When K16Mo7O29 in Pm is calculated with r²SCAN, the ρ is 2.91 g/cc, the energy relative to the most stable decomposition products is 50 meV/atom and the atomisation energy per atom is 4.79 eV/atom.
When AlPt6Ni in Fm-3m, cubic is calculated with r²SCAN, the ρ is 17.90 g/cc, the energy relative to the most stable decomposition products is 31 meV/atom, the atomisation energy per atom is 5.68 eV/atom and the density of states at the Fermi level is 0.96 per eV per atom.
When PdCdSb in F-43m is calculated with r²SCAN, the ρ is 8.61 g/cc, the energy relative to the most stable decomposition products is -31 meV/atom, the atomisation energy per atom is 2.95 eV/atom and the density of states at the Fermi level is 0.34 per eV per atom.
We ran r²SCAN on Na7O6P in Pna2_1, orthorhombic and found that its ρ is 2.50 g/cc and its atomisation energy per atom is 3.89 eV/atom.
When CuNiY6Ge4 in P2/c, monoclinic is calculated with r²SCAN, the ρ is 5.84 g/cc, the energy relative to the most stable decomposition products is 93 meV/atom, the atomisation energy per atom is 4.83 eV/atom and the density of states at the Fermi level is 0.63 per eV per atom.
When Sn2Ta11Ti9Ge6C16 in R-3m, rhombohedral is calculated with PBEsol, the ρ is 9.77 g/cc, the energy relative to the most stable decomposition products is 27 meV/atom and the density of states at the Fermi level is 0.32 per eV per atom.
We ran r²SCAN on TiSi10P12 in P3m1, trigonal and found that its ρ is 2.41 g/cc, its energy relative to the most stable decomposition products is 27 meV/atom and its atomisation energy per atom is 4.26 eV/atom.
We ran r2SCAN+rVV10 on InLaTe2 in R-3m, rhombohedral and found that its ρ is 5.79 g/cc, its energy relative to the most stable decomposition products is 113 meV/atom and its atomisation energy per atom is 4.19 eV/atom.
We ran HSE06 on Ta8Ca7O27 in R3m, rhombohedral and found that its ρ is 6.32 g/cc and its energy relative to the most stable decomposition products is 76 meV/atom.
We ran r2SCAN+U+rVV10 on Sn2Cu7K2O12 in C2/m, monoclinic and found that its ρ is 4.87 g/cc and its energy relative to the most stable decomposition products is 94 meV/atom.
We ran r²SCAN on Sc9Rb2Te12 in P-31m, trigonal and found that its ρ is 4.86 g/cc, its energy relative to the most stable decomposition products is 9 meV/atom, its atomisation energy per atom is 4.25 eV/atom and its density of states at the Fermi level is 0.23 per eV per atom.
When AlMg2CuSe4 in I-42m, tetragonal is calculated with PBEsol, the ρ is 4.00 g/cc and the energy relative to the most stable decomposition products is 42 meV/atom.
We ran r²SCAN on Sn7Nb12Ta12C12 in P-6m2, hexagonal and found that its ρ is 10.88 g/cc, its atomisation energy per atom is 7.17 eV/atom and its density of states at the Fermi level is 0.52 per eV per atom.
We ran r²SCAN on Al2Be2CaN4 in P-3m1, trigonal and found that its ρ is 3.20 g/cc and its atomisation energy per atom is 5.31 eV/atom.
We ran r2SCAN+rVV10 on Ba4Li2CsAs3 in P-3m1, trigonal and found that its ρ is 3.73 g/cc, its energy relative to the most stable decomposition products is 79 meV/atom, its atomisation energy per atom is 3.19 eV/atom and its density of states at the Fermi level is 0.18 per eV per atom.
When La3NBr3 in I4_132, cubic is calculated with r2SCAN+rVV10, the ρ is 6.03 g/cc, the energy relative to the most stable decomposition products is 54 meV/atom, the atomisation energy per atom is 5.01 eV/atom and the density of states at the Fermi level is 0.34 per eV per atom.